Computed values

r²SCAN run on In-Ga-Zn oxide (amorphous, 1:3:2 metal atomic ratio), Ga atom (neighbours O at 1.79, 1.80 and 1.89 Å; nearest metal Ga at 2.91 Å; 1.62 Å from the defect) at an O vacancy (charge +1; the missing O was bonded to 2 Ga and 1 Zn; nearest metals Ga at 1.6 Å, Ga at 1.9 Å, Zn at 2.1 Å, Zn at 3.8 Å and Ga at 3.8 Å) (remark: a learned potential made the glass; this form is never the stable one in HSE06) finished: site-projected s spin magnetisation (PAW sphere) = 0.032 electrons, p spin population ρp inside the atom's PAW sphere = 0.059 electrons, nd↑ − nd↓ in the atom's PAW sphere = 0.016 electrons
transition-state theory on optB88-vdW//r²SCAN+rVV10 run on amorphous SiO₂ surface with an OH density of 4.1 nm⁻², H2O adsorbed on a full inhibitor layer of pivalic acid (bound by tBuCOOH + OH* → C5H9O2* + H2O; 2.8 per nm²), 1.45 nm² cell, gas at 10 Pa (remark: r2SCAN+rVV10 missed its lab check on layers' densities and losses; one patch of a glass that a learned potential made; the slab has a lower form) finished: log10 of the equilibrium fractional coverage by the intact molecule at 250 °C, ignoring reactions = -5.6
r²SCAN run on an O vacancy near the interface of amorphous Al2O3 on amorphous InGaZnO4, 2.4 Å into the amorphous InGaZnO4 from interface 1, at a site bonded to 2 Ga + 1 Zn, Fermi level at the VBM of amorphous InGaZnO4, against O2 molecules (remark: one site in one model; not checked against measurements) finished: formation energy, charge state +1 = 2.60 eV, formation energy, charge state 0 = 4.06 eV
B2GP-PLYP-D3(BJ)//ωB97X-D3(BJ) run on the gas-phase ion-pair formation e⁻ + InMeBr2 → InMeBr⁺ + Br⁻ + e⁻ (remark: not checked against measurements) finished: thermochemical threshold Eth(0 K) = 6.98 eV
a mean-field microkinetic model on RPBE//rev-vdW-DF2 (worse than guessing on published processes) run on thermal ALD recipe for Mo on Mo(110) that doses Mo((CH₃)₃CN)2Cl₂ before SiH(CH₃)₃, doses: 10 Pa for 2 s then 100 Pa for 10 s, with 5 s purges (remark: this model missed its lab check; the model has no sink for the precursor's carbon, so any that stays limits growth; saturation is unsure, as dense layers rebuild the surface; no growth of Mo, with solid C favoured; that may be false, as this functional puts deposition too far uphill; not yet steady) finished: net growth per cycle (GPC) of Mo at 400 °C = 0.00 atoms/nm²
transition-state theory on rev-vdW-DF2//r²SCAN+rVV10 run on amorphous Si₃N₄ with 4.3 NH₂ and 4.3 NH per 100 Å² of surface, reaction [C4H7O2]* + Ru(tmm)(CO)3 → [C4H7O2]Ru(tmm)(CO)2* + CO (Ru(tmm)(CO)3 = tricarbonyl(trimethylenemethane)ruthenium) at a full inhibitor layer of butanoic acid (bound by nPrCOOH + NH2* → C4H7O2* + NH3; 4.3 per nm²), 1.16 nm² cell, gas at 10 Pa (remark: not checked against measurements; its edge-sharing tetrahedra may be unusually reactive; one patch of a glass that a learned potential made; the slab has a lower form; with estimated vibrations) finished: Arrhenius activation energy at 250 °C, relative to the adsorbed state = 2.38 eV, log10[k(250 °C)/s⁻¹] for the adsorbed precursor state reacting = -9.4, log10(k_rev/s⁻¹) at 250 °C = 12.3, log10 of the reactive uptake coefficient at 250 °C = -23.2
LDA on r²SCAN+rVV10 geometries run on a free-standing (100) film of 6 cation layers cut from tetragonal (P42/nmc) ZrO2, indexed on a 3.6 × 3.6 × 5.2 Å cell, bare (remark: not checked against measurements) finished: energy of the parent bulk crystal relative to the bulk monoclinic (P21/c) phase = 54.7 meV per cation
HSE06 on r²SCAN geometries run on In-Ga-Zn oxide (amorphous, 4:2:3 metal atomic ratio), O atom (bonded to 2 In, 1 Ga and 1 Zn; to 1 In, 1 Ga and 1 Zn without the defect; 2.85 Å from the defect) at interstitial H (charge -1; as H on metal; nearest metals In at 1.8 Å, Ga at 2.3 Å, Ga at 2.7 Å, Zn at 2.8 Å and Zn at 3.0 Å) (remark: such values missed their lab check; a learned potential made the glass; usually not the lowest form at this charge) finished: nuclear quadrupole coupling constant C_Q of ¹⁷O = -2.94 MHz
r²SCAN run on uncoated, contaminant-free fcc Cu(310) with an atomically flat surface, primitive surface cell (remark: not checked against measurements) finished: interband reflection probability of electrons = 0.00
RPBE//r²SCAN+rVV10 run on fluorinated β-Ga2O3(010), with 11.6 F per nm², reaction Ga(acac)2* + F* + Sn(acac)2(g) → Ga(acac)3* + SnF(acac)(g) at a top Ga atom (originally bonded to 3 F and 2 O), 1.37 nm² cell (remark: not checked against measurements; a state may be metastable; crowded by its periodic images; the surface is metastable, as it has a lower form) finished: reaction energy of ligand uptake = 1.44 eV
PBEsol on r²SCAN+rVV10 geometries run on isolated AlN(0001) slab of 10 cation planes built from the P6_3mc wurtzite phase, bare (remark: not checked against measurements; unsure, as the film's gap is nearly or fully closed in r2SCAN+rVV10) finished: vacuum level (VL) offset of the +P face with respect to the −P face = -2.28 eV
HSE06 run on V_O with added N near the a-Al₂O₃/a-InGa₃Zn₂O₈ interface, 1.2 Å into the amorphous Al2O3 from interface 1 (remark: one site in one model; this method missed its lab check) finished: isotropic 14N hyperfine parameter at the most spin-polarized atom in charge state +2 = 31.8 MHz